crystal & symmetry & theory & electron effective mass [m_0] \\
\hline
ordered Mg$_{0.25}$Zn$_{0.75}$Se$_{0.25}$Te$_{0.75}$ & Cm & BEEF-vdW & 0.13 \\
ordered Mg$_{0.5}$Hg$_{0.5}$Te & Pmn2$_1$ & DFT-PBEsol & 0.07 \\
Al₂BiSbO₈ & Cmmm & DFT-r2SCAN & 0.24 \\
ordered LaIn$_{0.25}$Ga$_{0.75}$O$_3$ & P-1 & DFT-r2SCAN & 0.52 \\